Simulation summary

Compound; Case; Functional; Remark; Thermochemical threshold at 0 K [eV]
electron-induced heterolysis Os(OH)4 → Os(OH)3⁺ + OH⁻ in the gas phase; -; CCSD(T)//ωB97X-D3(BJ); "not checked against measurements; a ground state's spin is unsure"; 9.33
dissociative ionization of gas-phase RuH2(PF3)2 by electron impact to give RuH(PF3)2⁺ + H + 2e⁻; -; B2GP-PLYP-D3(BJ)//ωB97X-D3(BJ); not checked against measurements; 10.02
F⁻ + TaF4(CO)⁺ ion-pair channel of gas-phase TaF5(CO) under electron impact; -; ωB97M-V//ωB97X-D3(BJ); not checked against measurements; 9.91
gas-phase ion-pair formation e⁻ + SeH(OtBu) → SeH⁻ + OtBu⁺ (rearranged) + e⁻; -; B2GP-PLYP-D3(BJ)//ωB97X-D3(BJ); not checked against measurements; 5.97
gas-phase dissociative electron attachment e⁻ + AlH2(nPr) → AlH(nPr)⁻ + H; -; ωB97M-V//ωB97X-D3(BJ); not checked against measurements; 2.60
gas-phase ion-pair formation e⁻ + CuH(vtms) → Cu(vtms)⁺ (rearranged) + H⁻ + e⁻; vtms: vinyltrimethylsilane; ωB97M-V//ωB97X-D3(BJ); not checked against measurements; 8.13
the gas-phase dissociative ionization e⁻ + AsCl2(NCO) → AsCl(NCO)⁺ + Cl + 2 e⁻; -; CCSD(T)//ωB97X-D3(BJ); not checked against measurements; 11.48
dissociative ionization of gas-phase TaF2Cl2 by electron impact to give TaFCl2⁺ + F + 2e⁻; -; CCSD(T)//ωB97X-D3(BJ); not checked against measurements; 13.56
gas-phase dissociative ionization e⁻ + InBr3(PMe3) → InBr3⁺ + PMe3 + 2 e⁻; -; r2SCAN-D4//ωB97X-D3(BJ); not checked against measurements; 11.48
fragmentation of gaseous AlCl2(NC4H8) into AlCl2 and NC4H8⁻ upon electron capture; ligand: pyrrolidino; r2SCAN-D4//ωB97X-D3(BJ); not checked against measurements; 3.18
gas-phase dissociative ionization e⁻ + Mo(O)Me → MoMe⁺ + O + 2 e⁻; -; r2SCAN-D4//ωB97X-D3(BJ); not checked against measurements; 13.64
dissociative (e,2e) reaction of gas-phase LaOCl leading to neutral LaCl and the O⁺ ion; -; B2GP-PLYP-D3(BJ)//ωB97X-D3(BJ); "not checked against measurements; a ground state's spin is unsure"; 21.22
electron ionization of gaseous LaH2(NH2) with neutral loss of LaH2 to leave NH2⁺ and 2 free electrons; -; ωB97M-V//ωB97X-D3(BJ); not checked against measurements; 15.37
dissociative (e,2e) reaction of gas-phase IrClBr3 leading to neutral IrClBr2 and the Br⁺ ion; -; PBE0-D3(BJ)//ωB97X-D3(BJ); "not checked against measurements; a ground state's spin is unsure"; 13.60
gas-phase dissociative ionization e⁻ + Al(tBu) → Al⁺ + tBu + 2 e⁻; -; r2SCAN-D4//ωB97X-D3(BJ); not checked against measurements; 8.30
electron ionization of gaseous W(CO)2(NO) with neutral loss of W(CO)(NO) to leave CO⁺ and 2 free electrons; -; B2GP-PLYP-D3(BJ)//ωB97X-D3(BJ); "not checked against measurements; spin-contaminated"; 16.53
gas-phase dissociative electron attachment e⁻ + tBu → CMe2 + CH3⁻; parent molecule: tert-butyl radical; B2GP-PLYP-D3(BJ)//ωB97X-D3(BJ); "not checked against measurements; a ground state's spin is unsure"; 4.08
Cl⁻ + TiH⁺ ion-pair channel of gas-phase TiHCl under electron impact; -; r2SCAN-D4//ωB97X-D3(BJ); not checked against measurements; 8.12
gas-phase dissociative electron attachment e⁻ + hfac → CF3CCHC(O)CF3 + O⁻; parent molecule: the neutral radical of the hexafluoroacetylacetonato ligand; PBE0-D3(BJ)//ωB97X-D3(BJ); not checked against measurements; 3.98
gas-phase DEA reaction ReOF4 + e⁻ → ReOF3 + F⁻; -; ωB97M-V//ωB97X-D3(BJ); not checked against measurements; 1.29
the gas-phase dissociative ionization e⁻ + SeCl2 → SeCl + Cl⁺ + 2 e⁻; -; r2SCAN-D4//ωB97X-D3(BJ); not checked against measurements; 15.54
gas-phase dipolar dissociation e⁻ + Si5H12 → Si(SiH3)3⁻ + SiH3⁺ + e⁻; -; B2GP-PLYP-D3(BJ)//ωB97X-D3(BJ); not checked against measurements; 8.76
gas-phase dissociative ionization e⁻ + InHEt → InEt + H⁺ + 2 e⁻; -; r2SCAN-D4//ωB97X-D3(BJ); not checked against measurements; 15.18
gas-phase ion-pair formation e⁻ + Al(SiMe3)Cl2 → AlCl2⁻ + SiMe3⁺ + e⁻; -; r2SCAN-D4//ωB97X-D3(BJ); not checked against measurements; 7.05
the gas-phase dissociative electron attachment e⁻ + SiF2(NH2) → SiF(NH2)⁻ + F; -; PBE0-D3(BJ)//ωB97X-D3(BJ); not checked against measurements; 4.72
the gas-phase dissociative electron attachment e⁻ + RhCp(C2H4) → RhCp⁻ + C2H4; -; PBE0-D3(BJ)//ωB97X-D3(BJ); not checked against measurements; 1.22
reaction GeOCl(g) + e⁻ → GeO⁻(g) + Cl(g); -; r2SCAN-D4//ωB97X-D3(BJ); not checked against measurements; 1.31
Br⁻ + SnClBr2⁺ ion-pair channel of gas-phase SnClBr3 under electron impact; -; PBE0-D3(BJ)//ωB97X-D3(BJ); not checked against measurements; 8.06
dissociative ionization of gas-phase BOCl by electron impact to give BO⁺ + Cl + 2e⁻; -; r2SCAN-D4//ωB97X-D3(BJ); not checked against measurements; 18.36
gas-phase DEA reaction CF3COF + e⁻ → CF2CFO + F⁻; parent molecule: trifluoroacetyl fluoride; CCSD(T)//ωB97X-D3(BJ); not checked against measurements; 1.69
the gas-phase dissociative ionization e⁻ + MoCp(allyl) → MoCp⁺ + allyl + 2 e⁻; -; PBE0-D3(BJ)//ωB97X-D3(BJ); "not checked against measurements; a ground state's spin is unsure"; 9.40
gas-phase dissociative electron attachment e⁻ + MoO2(NMe2) → MoO(NMe2)⁻ + O; -; PBE0-D3(BJ)//ωB97X-D3(BJ); not checked against measurements; 5.81